First-principles data

Sn5SSe4 (C2/m), (100) surface, 12.1 Å film / DFT (r2SCAN) (remark: doubtful: the cells may differ in a second way, such as a distortion that only some of them made, so their differences needn't come from the stated change) / ionization potential 4.93 eV